First-principles data

Q: What does PBEsol give for NiIrGeSi(110) surface (Pmm2) (film 9.1 angstroms in thickness)?
A: The density of states within about 0.2 eV of the Fermi level is 0.379 states/eV per atom.

Q: What does PBEsol give for VTiZrN₃(11-20) surface (P3m1) (film 7.6 angstroms in thickness)?
A: The density of states within about 0.2 eV of the Fermi level is 0.586 states/eV per atom.

Task: estimate the PBEsol result for the (010) surface of Hf2Ta3C5 (Immm) (6.8 Å film).
Answer: density of states within about 0.2 eV of the Fermi level 0.207 states/eV per atom

Q: What does PBE+D3(BJ) give for ReMoSe₄ (Cm)?
A: The density of states within about 0.2 eV of the Fermi level is 0.414 states/eV per atom.

Task: estimate the PBEsol result for CoBe(110) surface (Pm-3m) (film 7.3 angstroms in thickness).
Answer: density of states within about 0.2 eV of the Fermi level 1.038 states/eV per atom, spin polarisation near the Fermi level -59.52 % and largest spin moment on one atom 1.041 μB

Q: What does PBEsol give for the (110) surface of CrCo2Si (Fm-3m) (3.9 Å film)?
A: The density of states within about 0.2 eV of the Fermi level is 1.244 states/eV per atom, the spin polarisation near the Fermi level is 46.55 % and the largest spin moment on one atom is 2.320 μB.

Task: estimate the PBE result for TiSiGe(110) surface (F222) (film 4.3 angstroms in thickness).
Answer: density of states within about 0.2 eV of the Fermi level 0.532 states/eV per atom

Task: estimate the revPBE result for a thin (110)-oriented layer of PbCdPt (~9 Å thick, outermost Cd replaced by Li) (remark: doubtful).
Answer: density of states within about 0.2 eV of the Fermi level 0.510 states/eV per atom

Task: estimate the LDA (VWN) result for a sheet of 1T-TiSe2 (P-3m1) (2 layers).
Answer: density of states within about 0.2 eV of the Fermi level 0.302 states/eV per atom

Q: What does PBE give for the (101) surface of Ca3Cu2O4Cl2 (I4/mmm) (7.6 Å film)?
A: The density of states within about 0.2 eV of the Fermi level is 0.420 states/eV per atom.

Task: estimate the PBEsol result for WCoP(001) surface (Pnma) (film 13.4 angstroms in thickness).
Answer: density of states within about 0.2 eV of the Fermi level 0.673 states/eV per atom

Q: What does RPBE give for Ni₃Hf (P6₃/mmc)?
A: The density of states within about 0.2 eV of the Fermi level is 0.251 states/eV per atom.

Q: What does PBE give for CrMoO₄(100) surface (Cmmm) (film 9.7 angstroms in thickness) (remark: not the ground state)?
A: The density of states within about 0.2 eV of the Fermi level is 0.476 states/eV per atom, the spin polarisation near the Fermi level is 69.47 % and the largest spin moment on one atom is 2.743 μB.

Task: estimate the r2SCAN result for Si₂CGe (Pmn2₁).
Answer: density of states within about 0.2 eV of the Fermi level 0.094 states/eV per atom

Q: What does r²SCAN+rVV10 give for the (001) surface of Mo (Im-3m) (11.0 Å film)?
A: The density of states within about 0.2 eV of the Fermi level is 0.902 states/eV per atom.

Q: What does WC give for NiCo₂Si₆ (I4/mmm)?
A: The density of states within about 0.2 eV of the Fermi level is 0.240 states/eV per atom.

Q: What does r2SCAN give for Zr₂HfN₃(010) surface (Immm) (film 9.1 angstroms in thickness)?
A: The density of states within about 0.2 eV of the Fermi level is 0.416 states/eV per atom.

Q: What does PBEsol give for the (110) surface of CrB4 (Immm) (4.9 Å film) (remark: doubtful)?
A: The density of states within about 0.2 eV of the Fermi level is 0.502 states/eV per atom.

Task: estimate the PBE+D3(BJ) result for NbSe2 (P63/mmc).
Answer: density of states within about 0.2 eV of the Fermi level 0.916 states/eV per atom

Q: What does WC give for the (111) surface of L12 Fe3Ni (Pm-3m) (8.3 Å film)?
A: The density of states within about 0.2 eV of the Fermi level is 1.237 states/eV per atom, the spin polarisation near the Fermi level is -63.78 % and the largest spin moment on one atom is 2.699 μB.

Task: estimate the r2SCAN result for the (001) surface of α-ZrSi (Pnma) (7.9 Å film).
Answer: density of states within about 0.2 eV of the Fermi level 0.833 states/eV per atom

Q: What does PW91 give for C54 TiGe₂?
A: The density of states within about 0.2 eV of the Fermi level is 0.373 states/eV per atom.

Task: estimate the PBE result for a (100) film of IrO2 (about 11 Å thick).
Answer: density of states within about 0.2 eV of the Fermi level 0.799 states/eV per atom

Task: estimate the PBE+D3(BJ) result for an ultrathin sheet of Mo₃WSeTe₇ (Pm) (2-layer).
Answer: density of states within about 0.2 eV of the Fermi level 0.300 states/eV per atom

Task: estimate the RPBE+D3 result for LaB₆ (Pm-3m).
Answer: density of states within about 0.2 eV of the Fermi level 0.130 states/eV per atom

Q: What does PBE+D3+U+SOC give for SnCuO2 (P4mm)?
A: The density of states within about 0.2 eV of the Fermi level is 0.486 states/eV per atom and the mean Fermi velocity is 3.027 10⁵ m/s.

Q: What does PBE give for the (010) surface of ZrWGe2Si2 (Amm2) (9.5 Å film) (remark: doubtful)?
A: The density of states within about 0.2 eV of the Fermi level is 0.583 states/eV per atom.

Q: What does PBE+D3(BJ) give for InBP₂ (P3m1)?
A: The density of states within about 0.2 eV of the Fermi level is 0.104 states/eV per atom.

Q: What does PBEsol give for Pr (P63/mmc)?
A: The density of states within about 0.2 eV of the Fermi level is 6.059 states/eV per atom, the mean Fermi velocity is 1.110 10⁵ m/s, the spin polarisation near the Fermi level is 70.99 % and the largest spin moment on one atom is 1.755 μB.
Experimentally, Pr (α-dcph, P63/mmc) has an ordered moment of 0.36 μB (for Pr).

Q: What does rev-vdW-DF2 give for rock-salt LaSb(001) surface (film 19.6 angstroms in thickness) (remark: doubtful)?
A: The density of states within about 0.2 eV of the Fermi level is 0.103 states/eV per atom.

Task: estimate the r²SCAN+rVV10 result for RuWN(100) surface (P4/nmm) (film 7.0 angstroms in thickness).
Answer: density of states within about 0.2 eV of the Fermi level 0.613 states/eV per atom

Task: estimate the PBEsol result for a thin (111)-oriented layer of Cu (~10 Å thick, outermost Cu replaced by Ni).
Answer: density of states within about 0.2 eV of the Fermi level 1.043 states/eV per atom, spin polarisation near the Fermi level -54.21 % and largest spin moment on one atom 0.421 μB